Crystal; Space group; Method; Maximum site-projected spin moment [Bohr magnetons]
Cd2SbVO6; Cmc2_1; r2SCAN; 1.710